DFT results

DD-PBE0 on HSE06 geometries run on wurtzite ZnO (P63mc), Cu on Zn's site next to Na on Zn's site, charge 0, spin 1, about Cs symmetry, nucleus: Zn with 4 O at 1.95 to 2.04 Å, 3.23 Å from the atom with the most spin, mean of 2 alike finished: ⁶⁷Zn quadrupolar coupling constant CQ = 12.3 MHz, site spin magnetisation (Voronoi-cell integration) = 0.005 electrons